formula & symmetry & system & functional & result \\
\hline
Ti$_3$VSiC$_2$ & Cmcm & - & WC & near-Fermi-level density of states (DOS, window half-width ≈ 0.4 eV) 0.465 states/eV per atom \\
Hf$_2$Ti$_2$Cd$_2$AlGa & Pmm2 & - & HSE06 hybrid DFT & near-Fermi-level density of states (DOS, window half-width ≈ 0.4 eV) 0.611 states/eV per atom \\
CoNi$_2$Ag$_3$Sn$_6$ & Pm & keeping the CoNi$_2$Ag$_3$Al$_6$ lattice & DFT (PBEsol) & near-Fermi-level density of states (DOS, window half-width ≈ 0.4 eV) 0.420 states/eV per atom \\
VMo$_2$TaSe$_8$ & P3m1 & ε_[11-20] = -1.5%, uniaxial & r2SCAN+rVV10 & near-Fermi-level density of states (DOS, window half-width ≈ 0.4 eV) 0.197 states/eV per atom; spin polarisation of the electronic states near the Fermi level -10.35 %; max. atomic spin moment m$_s$ 1.128 μB; E$_{strain}$ 2.388 meV per atom; uniaxial stress (tension positive) -2.434 GPa \\
Y$_2$Cu$_4$As$_5$ & I4/mmm & ε_[110] = +0.8%, uniaxial & MS-PBEl & near-Fermi-level density of states (DOS, window half-width ≈ 0.4 eV) 0.296 states/eV per atom \\
HfTi$_3$Se$_8$ & C2/m & under 2 GPa & vdW-DF2 & near-Fermi-level density of states (DOS, window half-width ≈ 0.4 eV) 0.293 states/eV per atom \\
Ag$_4$SiCSe$_6$ & Pm & - & DFT (PBEsol) & near-Fermi-level density of states (DOS, window half-width ≈ 0.4 eV) 0.153 states/eV per atom \\
TaSn$_4$S$_6$Se$_4$ & P3m1 & - & BEEF-vdW & near-Fermi-level density of states (DOS, window half-width ≈ 0.4 eV) 0.218 states/eV per atom \\
VSn4Te10 & P-3m1 & -1% uniaxial strain along [11-20] & HSE06+D3(BJ) & near-Fermi-level density of states (DOS, window half-width ≈ 0.4 eV) 0.371 states/eV per atom; spin polarisation of the electronic states near the Fermi level 3.30 %; max. atomic spin moment m$_s$ 2.116 μB; E$_{strain}$ -1.004 meV per atom; uniaxial stress (tension positive) 0.162 GPa \\
C$_4$N$_5$S$_3$ & P-1 & - & OFR2 & near-Fermi-level density of states (DOS, window half-width ≈ 0.4 eV) 0.186 states/eV per atom \\
Nb7Co6 & R-3m & - & r2SCAN+rVV10 & near-Fermi-level density of states (DOS, window half-width ≈ 0.4 eV) 0.998 states/eV per atom \\
Hf$_3$Zr$_2$RuN$_6$ & P3m1 & - & SOGGA11 & near-Fermi-level density of states (DOS, window half-width ≈ 0.4 eV) 0.351 states/eV per atom \\
CoAu$_2$CuBi$_2$ & C2/m & - & r2SCAN meta-GGA & near-Fermi-level density of states (DOS, window half-width ≈ 0.4 eV) 0.500 states/eV per atom; max. atomic spin moment m$_s$ 1.667 μB \\
Sc$_5$Ge$_3$ & P6$_3$/mcm & uniaxial [1-100] strain of +2.4%, laterally clamped & DFT (PBEsol) & near-Fermi-level density of states (DOS, window half-width ≈ 0.4 eV) 0.702 states/eV per atom; E$_{strain}$ 7.032 meV per atom; uniaxial stress (tension positive) 4.642 GPa \\
PbCuAsS4 & I-4 & I-4 order with 33% unlike pairs & DFT (PBEsol) & near-Fermi-level density of states (DOS, window half-width ≈ 0.4 eV) 0.492 states/eV per atom; energy relative to the I-4 ordering with 100% unlike pairs 74.03 meV per atom \\
Ba$_2$CoCuN$_2$ & Pmmm & - & BLYP & near-Fermi-level density of states (DOS, window half-width ≈ 0.4 eV) 0.605 states/eV per atom; max. atomic spin moment m$_s$ 1.013 μB \\